At the RPBE + defect scattering theory level, a S-for-Si substitution in orthorhombic NiSi (Pnma, No. 62) (remark: not checked against measurements) shows an isotropic average of the dilute-limit defect resistivity per at.% of 15.8 μΩ cm per at.%.
According to PBEsol on rescaled r²SCAN geometries (VASP), substitutional Ge on the Ga site at the (111) intrinsic stacking fault in cubic GaAs (F4̄3m, No. 216) (q = +1) (remark: not checked against measurements; uncertain by about 0.005 eV from the potential step across the fault) has a dopant segregation energy at the site closest to the fault plane, taken from the side of the polar fault with the lower dopant energy, negative values meaning segregation is favored of -0.006 eV.
According to HSE06 ΔSCF on r²SCAN+rVV10 geometries, an N atom (in C2H6N; bonded to 2 C, and to Zn of the surface) of the adsorbed product of the step Hf(NMe2)4 → Hf(NMe2)3* + NMe2* on bare wurtzite ZnO(10-10) (coverage 0.75 per nm²) (remark: not checked against measurements; the product may have lower forms) has a shift of the nitrogen 1s binding energy from that of nitrogen bonded to 2 C and one Hf in tetrakis(dimethylamino)hafnium vapour of -0.77 eV.
At the optB88-vdW on rev-vdW-DF2 geometries level, an ordered monolayer of the amine C4H11N (R-NH2 → RNH2*, R = butyl) on adsorbate-free Co(0001) surface (5.44 molecules/nm², 2 per cell) (remark: not checked against measurements; noisy by about 0.05 eV) shows a bare-substrate work function of 5.22 eV.
According to ωB97M-V//ωB97X-D3(BJ), SnCl₄ + Si₂H₆ → Sn(SiH₃)Cl₃ + SiH₃Cl (silylation, gas phase) (remark: not checked against measurements) has a Δ‡H at 298 K (singlet PES, referenced to separated reactants) of 167.2 kJ mol⁻¹.
At the rev-vdW-DF2 level, dissociation of adsorbed AlClF into AlCl* and F* on Al-terminated RuAl(100) shows a stretched Al-F bond length in the TS geometry (bond breaking) of 3.52 Å, an absolute value of the transition-state imaginary frequency, frozen slab of 60 cm^-1, a net Bader charge on the adsorbate in the activated complex of -1.38 e and a ZPE correction to E_a,fwd of -0.02 eV.
According to harmonic transition-state theory on r²SCAN+rVV10//rev-vdW-DF2, the loss of one O atom from adsorbed HCHO to the Ni(111) surface, leaving CH₂* and O* (remark: the same calculation in rev-vdW-DF2 missed its lab check on barriers) has a log10(k_1/s⁻¹), forward step, T = 200 °C of 5.3, a log10(k_1/s⁻¹), forward step, T = 300 °C of 6.6, a log10(k_1/s⁻¹), forward step, T = 400 °C of 7.6, a base-10 logarithm of the per-site reverse rate constant in s⁻¹ at 300 °C and unit coverages of 1.2 and a log10 of the fraction of gas-phase collisions with the surface that lead to reaction at 300 °C of -0.1.
At the optB88-vdW//rev-vdW-DF2 level, TaNCl₂(ads) on nitrogen-terminated ε-TaN(101̄1) (remark: the same calculation in rev-vdW-DF2 missed its lab check; some starts fell apart, so it may be short-lived) shows an energy of formation from Ta(s), HCl(g), NH₃(g) and H₂(g) of -5.77 eV.
At the DFT (r2SCAN) level, an O atom (bonded to 2 In and 2 Zn; 3.30 Å from the defect) at an O vacancy (charge +2; the missing O was bonded to 3 In and 1 Ga; nearest metals In at 2.0 Å, Ga at 2.2 Å, In at 2.4 Å, In at 2.8 Å and Zn at 3.5 Å) in amorphous InGaZnO4 of low density (4.75 g/cm³) (remark: not checked against measurements; a learned potential made the glass; without the cell's charged background, about 0.2 eV higher per unit of positive charge; with the core hole its sign may differ) shows an O 1s binding energy shift in the initial-state approximation, relative to the O mean in the pristine film of -0.08 eV and an initial-state O 1s core-level binding energy shift relative to the same atom in the defect-free structure of -0.27 eV.
At the scalar-relativistic r²SCAN level, the fluorine–ruthenium neutral-atom pair in isolation (energetically lowest electronic state obtained) shows a relative energy E_rel of the second-lowest vs. the lowest electronic configuration found at 1.1 Å of 0.01 eV, a relative energy E_rel of the second-lowest vs. the lowest electronic configuration found at 1.2 Å of 0.44 eV, a relative energy E_rel of the second-lowest vs. the lowest electronic configuration found at 1.3 Å of 0.61 eV, a relative energy E_rel of the second-lowest vs. the lowest electronic configuration found at 1.4 Å of 0.30 eV, a relative energy E_rel of the second-lowest vs. the lowest electronic configuration found at 1.5 Å of 0.05 eV and a relative energy E_rel of the second-lowest vs. the lowest electronic configuration found at 1.6 Å of 0.15 eV.
According to scalar-relativistic r²SCAN, the lithium–iron neutral-atom pair in isolation (lowest electronic state found, positive when Fe carries the partial positive charge) has a dipole moment at a separation of 0.3 Å of 1.95 D, a dipole moment at a separation of 0.35 Å of 2.11 D, a dipole moment at a separation of 0.4 Å of 2.28 D, a dipole moment at a separation of 0.45 Å of 2.42 D, a dipole moment at a separation of 0.5 Å of 2.53 D and a dipole moment at a separation of 0.6 Å of 2.60 D.
At the PBEsol (partly with r²SCAN force constants) + T-matrix and Boltzmann transport level, a Mn-for-Si substitution in 4H-SiC (4H polytype, quasi-cubic Si site, q = -2, spin moment 5 μ_B, without phonon-carrier scattering, isotropic average) (remark: the same calculation in r2SCAN missed its lab check on dopants that give free carriers; the defect's scattering is probably a little low; leaves out scattering by the defect's spin or reorientation) shows a lattice thermal conductivity κ_L (300 K, 1e17 defects/cm³) of 424 W/m·K, a phonon heat conductivity for 1 × 10¹⁸ defects per cubic centimetre at 300 K of 409 W/m·K, a lattice thermal conductivity (LTC) with 1 × 10^19 defects/cm^3 at T = 300 K of 339 W/m·K, a 300 K lattice thermal conductivity at a defect density of 1E20 cm-3 of 198 W/m·K and a lattice thermal conductivity κ_L (300 K, 1e21 defects/cm³) of 90.1 W/m·K.